Simulation summary

At the PBEsol on r2SCAN geometries level, a recoiling N atom in trisilicon tetranitride (Si<sub>3</sub>N<sub>4</sub>) (β-Si<sub>3</sub>N<sub>4</sub>-type, C3-axis site, 3 Si neighbours, 182-atom cell, 0 K, knock-on aimed about 3° off one bond, toward its partner, 3° from the nearest bonded-neighbour direction, 87° to the c axis, miss distance 0.1 Å to the Si atom 1.7 Å ahead, single run at 51.4 eV recoil energy) (remark: not checked against measurements) shows a stored energy of the relaxed damage of 5.68 eV.
At the PBEsol on HSE06 geometries level, Ru on Al's site in wurtzite AlN (space group P63mc) (charge 0, spin 1/2, about C1 symmetry, nucleus: N with 3 Al at 1.84 to 1.88 Å and 1 Ru at 2.02 Å, 2.02 Å from the atom with the most spin, the higher in isotropic coupling's size of 2 such) shows a ¹⁴N isotropic hyperfine coupling constant of 7.11 MHz, an axial part b of the ¹⁴N hyperfine interaction (A∥ = a<sub>iso</sub> + 2b) of 4.38 MHz, a ¹⁴N nuclear quadrupole coupling constant of -0.96 MHz and a spin-up minus spin-down electron count in the atom's Voronoi cell of 0.084 electrons.
At the PBEsol on rescaled r2SCAN geometries level, P<sub>i</sub> in cobalt monoaluminide (CoAl) (space group Pm-3m, #221) (lowest-energy site, P referenced to PH<sub>3</sub> with H<sub>2</sub> as by-product) (remark: not checked against measurements; run without spin, though r2SCAN would give the crystal moments; the small cell strains the interstitial, raising its energy) shows a heat of solution without zero-point correction of 5.39 eV and a ΔE<sub>sol</sub> (with r2SCAN ZPE correction) of 5.24 eV.
According to PBE0-D3(BJ)//ωB97X-D3(BJ), the gas-phase reaction CoCp(CO)2 + SiF(OSiH3)3 → CoF(CO)2 + Si(OSiH3)3(cyclo[CHCHCHCHCH]) (second reactant: a molecular model of a fluoride; surface modeled: silica) (remark: not checked against measurements; another of the model's groups binds in the highest saddle, which may lie too low) has an enthalpy of the transition state at 298 K relative to the separated reactants for step 2 of 2 on the triplet pathway of 146.6 kJ/mol.
According to r²SCAN, La<sub>Nb</sub> in niobium diboride (NbB<sub>2</sub>) (space group P6/mmm, #191) has a La Bader charge of 1.17 e, a μ(La) of 0 μ_B, a relaxation volume of 13.2 Å³, a closest La-B contact of 2.55 Å and a closest La-Nb contact of 3.14 Å.
According to PBEsol ΔSCF on HSE06 geometries, an O atom (bonded to 1 H at 0.99 Å and 2 Al at 1.78 to 1.85 Å; bonded to the added H; 2.4 Å into the amorphous Al2O3 from the interface) at an O vacancy with added H (charge +3; 2.6 Å into the amorphous Al2O3 from the interface) in a stack of amorphous Al<sub>2</sub>O<sub>3</sub>/amorphous InGaZn<sub>4</sub>O<sub>7</sub> heterostructure (remark: atoms' shifts narrowly missed their lab check; one small model of the interface; includes a wider rearrangement of the stack; atoms move off their sites; the passivant doesn't stay bonded at the defect) has a defect-induced shift in the O 1s binding energy of the same atom of 2.30 eV, a contribution of initial-state effects to the oxygen 1s XPS shift compared with the same atom without the defect of 1.74 eV and an O 1s ΔBE, final-state part (with defect minus without, same atom) of 0.56 eV.
At the r²SCAN level, the Ru-N pair (Ru on Cu's site and interstitial N) in copper dialuminide (CuAl<sub>2</sub>) (space group I4/mcm, #140) (θ-phase, 96 lattice sites per supercell, pair distance 5.71 Å, sharing no host neighbours, N sitting next to 4 Al atoms) shows a closest N-Al contact of 1.88 Å.
At the r²SCAN level, an extra He atom in amorphous MoN (mean over cells, most stable site half filled in equilibrium with ideal He gas) (remark: not checked against measurements; a learned potential made the glass) shows a common logarithm of the gas pressure p (bar) at 25 °C of 22.9, a common logarithm of the gas pressure p (bar) at 100 °C of 19.5 and a common logarithm of the gas pressure p (bar) at 400 °C of 13.5.
According to RPBE//rev-vdW-DF2, (CH<sub>3</sub>)<sub>3</sub>CNH<sub>2</sub>* on Ir(111) with C5H5 preadsorbed at 1.9 nm⁻² (lateral cell area: 1.61 nm²) (remark: the same calculation in rev-vdW-DF2 missed its lab check on clean surfaces; the layer has a lower arrangement that the search missed; the clean surface's cell may differ in width) has an adsorption energy relative to that on the clean surface (positive = destabilized) of 0.45 eV.
At the rev-vdW-DF2 level, the sublimation VF5(s) → VF5(g) (chain structure, space group Pnma, 8 formula units per primitive cell) (remark: this method missed its lab check on differences between like compounds) shows a zero-point energy contribution to the sublimation enthalpy of -2.8 kJ/mol.
According to RPBE on r2SCAN geometries, interstitially incorporated In in amorphous Pd<sub>80</sub>Si<sub>20</sub> (relaxation started from the biggest holes in the network, averaged over sites) (remark: not checked against measurements; a learned potential made the glass) has a dissolution energy relative to bulk In of -0.46 eV and an E<sub>sol</sub> at the saddle point of the easiest hop, referenced to bulk In of 0.36 eV.
According to rev-vdW-DF2, the reaction PH* → H* + P* on Al/Cu-terminated η2-CuAl(001) (axes b < c < a) has a d(P–H) at the transition state for the bond being cleaved of 1.82 Å, an imaginary frequency of the transition state (magnitude, rigid slab) of 384 cm-1, a net QTAIM charge on the adsorbate in the transition state of -1.51 e and a ZPE difference between transition state and initial state of -0.08 eV.
According to r²SCAN, the C<sub>O</sub>-Si<sub>Hf</sub> associate in ferroelectric orthorhombic hafnium(IV) oxide (charge +1, at a 4-fold site of O, C1 symmetry, local vibrational mode: the highest of 4, an asymmetric O-C-Si stretch) has a mode kinetic energy fraction on the defect C of 0.64, a mode kinetic energy fraction on O at 1.44 Å from the defect's C of 0.21 and a mode kinetic energy fraction on the defect Si of 0.11.
At the HSE06 on r2SCAN geometries level, a Ga atom (bonded to 4 O; 2.86 Å from the defect) at interstitial H (charge -1; as H on metal; nearest metals Zn at 1.6 Å, Zn at 1.8 Å, Ga at 2.9 Å, Zn at 3.2 Å and Zn at 3.3 Å) in gallium zinc oxide (amorphous, 1 Ga per 1 Zn) (remark: such values missed their lab check; a learned potential made the glass; usually not the lowest form at this charge; the sign means little, as η is near 1) shows a NQCC C_Q for Ga-71 of -11.2 MHz.
At the LDA level, Ti-doped antipolar orthorhombic Pbca ZrO<sub>2</sub> with 12.5% of the cation sites occupied by Ti (in-plane cell vectors of the polar phase's (111) plane scaled by -2% biaxial strain, own orientation of lowest energy, one special quasi-random Zr<sub>28</sub>Ti<sub>4</sub>O<sub>64</sub> cell) (remark: not checked against measurements) shows an energy difference from the polar Pca2_1 film, E − E<sub>film</sub>(Pca2_1) of -16.4 meV per formula unit.
At the RPBE//rev-vdW-DF2 level, CCHCHCHCC* on Si-terminated tetragonal WSi<sub>2</sub>(112) precovered with 14.5 Si*/nm² (lateral cell area: 1.24 nm²) (remark: the same calculation in rev-vdW-DF2 missed its lab check on clean surfaces; the surface itself rearranges; the layer rearranges into a higher form than its reference, and a lower one may exist; the search may have missed a lower arrangement of the layer) shows a formation energy relative to CH<sub>4</sub>(g) and H<sub>2</sub>(g) of 9.31 eV.
According to r2SCAN ΔSCF on r2SCAN+rVV10 geometries, a C atom (in CH3O; bonded to 3 H and O) of the adsorbed product of the step MeOH → OMe* + H* (MeOH dissociates at a bond to H) on clean InAs(110) surface (coverage 0.64 × 10¹⁴ cm⁻²) (remark: not checked against measurements; the product may have lower forms) has a C 1s binding energy shift relative to C bonded to 3 H and O in gas-phase methanol of -2.50 eV, an initial-state part of the C 1s shift (relative to C bonded to 3 H and O in gaseous MeOH) of -0.48 eV and a final-state (screening) part of the C 1s shift (relative to C bonded to 3 H and O in gaseous MeOH) of -2.02 eV.
At the r²SCAN level, diffusion of interstitial B in tantalum heminitride (Ta<sub>2</sub>N) (space group P-31m, #162) (in its equilibrium configuration B kicks out a host N atom and occupies its site) (remark: not checked against measurements; the lowest interstitial has a host atom off its site, which may take a high barrier to reach; in the undisturbed crystal it would dissolve less, bind to vacancies more strongly and perhaps move faster; reaching this path from the most stable site may cost more) shows a migration energy for three-dimensional diffusion excluding zero-point energy of 3.58 eV and an E<sub>m</sub> (3D diffusion, with ZPE) of 3.53 eV.
According to HSE06 on r2SCAN geometries, a Ga atom (bonded to 4 O at 1.81 to 1.88 Å) (the 3rd highest in coupling of 3 such) in amorphous phase of InGaZnO<sub>4</sub> (3 K/ps quench) (quenched sample no. 6, free of defects) (remark: such values missed their lab check; a learned potential made the glass) has a NQCC C_Q for Ga-71 of -16.0 MHz.
At the r²SCAN level, interstitially incorporated Co in amorphous GeS<sub>2</sub> (defect charge +3, E<sub>F</sub> at mid-gap, mean over cells (lowest-energy site in each)) (remark: not checked against measurements; a learned potential made the glass; the guest binds to a flaw of the glass in some cells; charge or spin leaves the guest in some cells) shows a dissolution energy relative to bulk Co of 3.15 eV and an insertion energy relative to an isolated Co atom of -1.48 eV.
At the GGA-PBEsol level, a single aluminum adatom at an A-type step, with its square microfacet, on Zn(0001) (remark: the same calculation in r2SCAN+rVV10 missed its lab check on metal adatoms; the adatom is metastable, as it's lower once it enters or rearranges the surface) shows an adsorption energy at the step foot, relative to the free atom (negative = bound) of -3.328 eV.
According to DD-r2SCAN, Sr on La's site next to interstitial H in hexagonal La2O3 (space group P-3m1) (in its lowest form at each charge) (remark: the pair may not be bound; not checked against measurements) has a transition level (0/2−) above E<sub>v</sub> of 3.94 eV, a dε(0/-2)/dP, referenced to the VBM of 4 meV/GPa and a shift per unit pressure of the (0/-2) trap depth measured from the conduction band edge, E<sub>C</sub> − E<sub>T</sub> of -1 meV/GPa.
At the HSE06 ΔSCF on r2SCAN+rVV10 geometries level, a surface O atom (bonded to H and 2 Zn; 0.2 Å above the adsorbate-free surface's top heavy atom) beside intact adsorbed SiMe2(NMe2)2 on hydroxylated (0001) slab of wurtzite ZnO (bridging OH: 5.6 nm⁻²) (coverage 0.92 × 10¹⁴ cm⁻²) (remark: its lab check passed, but had no case like this; the slab has an unscreened polarization field; the slab's own field lowers the top's lines by roughly 0.2 eV against the substrate's; a bond of the surface opens) shows an O 1s BE (vs. E<sub>vac</sub> of the adsorbate-free surface, one-point calibration to experiment) of 533.77 eV and an O 1s CLS relative to the substrate component of 0.65 eV.
At the LC-ωPBE-D3(BJ)/SMD//B3LYP-D4 level, the wet-etch reaction in which aqueous OH⁻ breaks the Ge-Ge bond of germanium modeled as a GeH<sub>2</sub>(GeH<sub>3</sub>)-GeH<sub>3</sub> cluster (2 extra explicit H2O, [etchant] = 1 M, direct route, no adduct) (remark: this method missed its lab check; the change with temperature is unreliable; ωB97M-V's barriers for Ge and SiGe are far above those from measured etch rates) shows a log10 of the per-bond transition state theory rate in s⁻¹ at 80 °C in 1 M etchant of -3.7.
At the r2SCAN-D4/SMD//B3LYP-D4 level, rupture of the Si–O linkage of SiH(CH<sub>3</sub>)<sub>2</sub>–OSiH<sub>3</sub> by aqueous HF, as a cluster model of a silylated oxide or low-k film (plus 3 explicit H2O, etchant conc. 1 M, proceeding associatively) (remark: this method missed its lab check; in ωB97M-V/SMD it lies below a neighboring minimum, so is no barrier from that side) shows a Gibbs energy change at 25 °C on going from the separated reactants to transition state 1 (Si-F formation accompanied by 2 H transfers) of 73.2 kJ/mol.
At the ωB97M-V/SMD//B3LYP-D4 with 12 explicit outer waters and a learned potential's vibrations level, the aqueous conversion of [Sr(H3SiO4)(OH)(H2O)5] (square antiprismatic, singlet, ligand bound by 1 O and 1 OH, protonated at O ×2 and coordinated O) to [Sr(H3SiO4)(OH)(H2O)5] (capped trigonal prismatic, singlet, ligand bound by 1 O, protonated at O ×3) (ligand, in any protonation state: silicate) (remark: not checked against measurements; unsure by about 10 kJ/mol) shows a ΔG°(25 °C) of 30.0 kJ/mol.
According to HSE06, the F<sub>O</sub>-Sc<sub>Zr</sub> associate in monoclinic zirconium(IV) oxide (most stable configuration of each charge state) (remark: not checked against measurements) has a lowest eigenvalue of the elastic dipole tensor in charge state 0 (positive for lattice expansion) of -3.0 eV, a middle principal value of the elastic dipole tensor P<sub>ij</sub> at q = 0 (positive = expands the crystal) of -0.1 eV and a largest principal value of the elastic dipole tensor in charge state 0 (positive for lattice expansion) of 1.4 eV.
According to r2SCAN ΔSCF on r2SCAN+rVV10 geometries, a C atom (in C9H21O3Ti; bonded to 3 H and C; one of 6 alike) of the adsorbed product of the step O-H* + Ti(OiPr)4 → O-Ti(OiPr)3* + iPrOH on Ge(100)-(2×1), with one OH and one H on each dimer, and every OH on the same side of the row (coverage 0.78 per nm²) (remark: its lab check passed, but had no case like this; the product may have lower forms) has a C 1s BE (vs. E<sub>vac</sub> of the adsorbate-free surface, one-point calibration to experiment) of 289.49 eV.
According to r2SCAN+rVV10, individual Cd atom on a free-standing 1H-MoTe<sub>2</sub> monolayer in which O occupies one Te site of the upper Te plane (at its adsorption site for approach from above) has a q<sub>Bader</sub>(Cd) of 0.20 e, a Hirshfeld atomic spin moment, Cd of 0.00 μ_B, a total magnetization of 0.0 μ_B and a shortest cadmium–oxygen distance of 2.53 Å.
According to ωB97M-V/SMD//B3LYP-D4, the first intermediate in the aqueous cleavage of the Si-N bond of Si(OH)3-NHSi(OH)3 (a cluster model of silicon nitride) by HO2⁻ (keeping its O-O bond) (3 further explicit waters, etchant at 1 mol/L, associative path; at this point: adduct) has a Wiberg bond index of the Si–N bond to the leaving group of 0.72, a charge of the central Si in Knizia's intrinsic atomic orbital scheme of 1.82 e and a leaving N atom charge (IAO) of -1.21 e.
At the binary-encounter-Bethe (BEB) theory on Hartree-Fock orbitals with an ωB97M-V threshold level, gaseous SePhCl (name: chloro(phenyl)selenium) (remark: not checked against measurements) shows a total electron ionization cross section at 10 eV of 0.422 Å², a total electron ionization cross section at 12 eV of 1.57 Å², a total electron ionization cross section at 15 eV of 3.73 Å², a total electron ionization cross section at 20 eV of 7.91 Å², a total electron ionization cross section at 30 eV of 13.8 Å² and a total electron ionization cross section at 50 eV of 18.6 Å².
At the r2SCAN-D4//ωB97X-D3(BJ) level, the gas-phase dissociation PtHMe(cod) → PtHMe + cod (cod: 1,5-cyclooctadiene) (remark: not checked against measurements) shows a D_0 of 2.75 eV.